PBEsol gives Zn4C (Pm-3m) a ρ of 6.523 g/cc, an average nearest-neighbor distance of 2.227 Å, a length of lattice vector a of 4.114 Å and an average of the 6 shortest interatomic distances from the C site of 2.057 Å.

r²SCAN+rVV10 gives AgF6GaSn (P3) (+1.5% biaxial strain in the (0001) plane, other dimensions held) an average nearest-neighbor distance of 2.030 Å, a shortest Sn nearest-neighbour distance of 2.367 Å and a maximum distance from Sn to its first-shell neighbors of 2.482 Å.

PBEsol predicts that Cs2PdTe2 (Immm) has a formation energy from the elements of -0.82 eV per atom.

HSE06 predicts that Cr2HgO4 (I41/amd) (-3% biaxial strain in the (100) plane, other dimensions held) has a magnetic moment of 0.00 μ_B/atom.

MACE-MPA-0 (machine-learned potential) gives AgAlO4Ti (I-4) a formation energy from the elements of -2.47 eV per atom.

mBEEF gives CoGe2Ir (P21) (+1.6% uniaxial strain along [001], other dimensions held) a density of states within about 0.2 eV of the Fermi energy of 0.326 states/eV per atom.

CHGNet 0.3.0 (machine-learned potential) gives cubic perovskite FeO3Sr (Pm-3m) (-1% biaxial strain in the (111) plane) a strain energy per atom of 1.451 meV per atom and a ⟨σ∥⟩ (tension positive) of -1.999 GPa.

PET-OMat-S (machine-learned potential) gives Ge7S5Se2 (R-3m) (remark: without LO-TO splitting) a highest phonon wavenumber at q = 0 (without LO–TO splitting) of 236 cm^-1.

HSE06 gives AgCdS4Sb (I-4) a theoretical lowest direct band-gap energy E_dir of 2.445 eV and a directionally averaged hole effective mass (harmonic mean) of 0.959 m₀.

MACE-MPA-0+D3(BJ) (machine-learned potential) predicts that LaPPbSe (R3m) has a bulk elastic modulus of 49 GPa.

rev-vdW-DF2 gives Cl4F2SnTl2 (C2/m) (-2% biaxial strain in the (001) plane) a mean atomic volume of 24.4 Å3/atom.

vdW-DF-C09 predicts that MoN4Na2Si (I-4) (+1.5% biaxial strain in the (001) plane) has an effective mass of electrons of 1.78 m₀.

rev-vdW-DF2 gives GeP (R-3m) a c33 of 44.37 GPa, a c44 of 17.07 GPa and a Poisson's ratio (Voigt–Reuss–Hill average) of 0.205.

HSE06 predicts that BNbSe (R-3m) (remark: doubtful: it includes the strain energy of another functional's geometry) has a formation energy from the elements of -0.96 eV per atom.

PBEsol+SOC gives AuMn3N (P-4m2) a magnetic moment of 0.00 μ_B/atom.

r2SCAN gives Ge4Nb2TiZr3 (Amm2) a length of lattice vector a of 3.722 Å, a cell length b of 9.881 Å, a lattice constant c of 9.765 Å, a ρ of 7.379 g/cc, an average nearest-neighbor distance of 2.632 Å and a shortest Zr nearest-neighbour distance of 2.706 Å.

SCAN+rVV10 gives C14H18Ag2Cl4As2 (C2/m) (remark: doubtful: it includes the strain energy of another functional's geometry) a formation energy from the elements of -0.09 eV per atom.

HSE06 gives Hf2NbSn (Cmcm) a theoretical band-gap energy of 0.00 eV.

SevenNet-l3i5 (machine-learned potential) gives CoCuV6 (Pm-3) an aggregate compressional wave velocity VP of 6.228 km s⁻¹, a shear sound speed (polycrystalline) of 2.889 km s⁻¹ and a θD^el of 415.0 K.

r²SCAN+D3(BJ) gives CO (Pnma) (at 2 GPa) an effective mass of electrons of 1.08 m₀.

PBEsol gives BEr3Pb (Pm-3m) a formation energy from the elements of -0.38 eV per atom.

PBEsol predicts that Cl6MoZn (R-3) has a density of states within about 0.2 eV of the Fermi energy of 0.518 states/eV per atom, a spin polarization ratio near the Fermi energy of 99.99 % and a largest local magnetic moment (spin contribution) of 1.598 μB.

DD-RSH-CAM predicts that C48H20I4 (P-1) has a theoretical lowest direct band-gap energy E_dir of 3.433 eV.

Measurements on TiO2 (anatase, I41/amd) find a smallest direct gap of 3.5 eV. GW (G0W0 from r²SCAN) predicts that TiO2 (P6222) has a theoretical lowest direct band-gap energy E_dir of 5.935 eV.

PBEsol gives AgAl3CoIr (I4/mmm) a frequency of the lowest Γ-point optical mode (negative values denote imaginary frequencies) of 69.48 cm^-1.

PBEsol predicts that HfMgO7Si2 (C2) has an effective mass of electrons of 0.61 m₀.

r2SCAN predicts that SrAsP (Pna21) has a formation energy from the elements of -0.79 eV per atom.

HSE06 gives hcp Fe a density of states within about 0.2 eV of the Fermi energy of 0.814 states/eV per atom and a mean magnitude of the group velocity on the Fermi surface of 5.187 10⁵ m/s.

r2SCAN predicts that Cd2In3NbZn (C2/m) has a density of states within about 0.2 eV of the Fermi energy of 0.251 states/eV per atom.

PET-OMAD-S (machine-learned potential) predicts that ScTa5 (Cmmm) (at 1 GPa) has an enthalpy relative to the Cm phase of -99.75 meV per atom.

mBEEF gives Co6NiSi2Sn2 (P3m1) a magnetic moment of 0.54 μ_B/atom.

MACE-MPA-0 (machine-learned potential) predicts that GaBN2 (P-4m2) has a Hill-averaged shear modulus GH of 141.3 GPa, a VRH Young's modulus of 352.8 GPa, a c11 of 491.4 GPa, a c12 of 19.72 GPa, a c13 of 173.0 GPa and a c33 of 393.3 GPa.